RbAgTc2O8 (C2/m); HSE; calculated VBM–CBM gap 3.25 eV